First-principles data

AM05 run on monoclinic Sc₃Co₆AlIn₂ (C2/m) (remark: doubtful: it includes the strain energy of another functional's geometry) finished: E_form = -0.30 eV atom⁻¹
mBEEF run on cubic Ba₂TiPbO₆ (Fm-3m) finished: E_form = -2.65 eV atom⁻¹
PET-OMat-S (machine-learned potential) run on monoclinic Ba₂N₂Cl (C2/c) finished: E_form = -1.28 eV atom⁻¹
DFT-r2SCAN run on tetragonal ZrRuIr₆ (P4/mmm) finished: E_form = -0.36 eV atom⁻¹
DFT-HSE06 run on tetragonal AuCd₂AlSe₄ (I-42m) finished: E_form = -0.68 eV atom⁻¹
r2SCAN+rVV10 run on tetragonal Zn₂InGa (P4/mmm) finished: E_form = 0.14 eV atom⁻¹
DFT-PBEsol run on orthorhombic Pb₃S₂Se (Immm) finished: E_form = -0.55 eV atom⁻¹
MACE-MPA-0 (machine-learned potential) run on monoclinic Pb₂Sn₂Se₂TeS (Cm) finished: E_form = -0.45 eV atom⁻¹
DFT-HSE06 run on Au3Cu (P63/mmc) finished: E_form = -0.04 eV atom⁻¹ [measured: Au3Cu (phase not stated): formation enthalpy = -16.1 kJ/mol (298 K)]
DFT (LDA) run on CuAu-ordered Ga₂AsSb (P-4m2) finished: E_form = -0.19 eV atom⁻¹
DFT-PBEsol run on hexagonal CuCNSe (P6₃mc) finished: E_form = 0.30 eV atom⁻¹
DFT-PBEsol run on tetragonal CaOsO₄ (I4₁/a) (remark: doubtful: two programs disagree under PBEsol) finished: E_form = -1.70 eV atom⁻¹
DFT-PBEsol run on orthorhombic Y₄NS₃ (Cmmm) finished: E_form = -2.05 eV atom⁻¹
PET-OMAD-S (machine-learned potential) run on rhombohedral SrCaAsI (R3m) finished: E_form = -1.50 eV atom⁻¹
r2SCAN+SOC run on MgZnGe2P4 (I-4) finished: E_form = -0.33 eV atom⁻¹
LDA+SOC run on monoclinic In₂Se₂BrI (Cm) (remark: doubtful: it includes the strain energy of another functional's geometry) finished: E_form = -0.66 eV atom⁻¹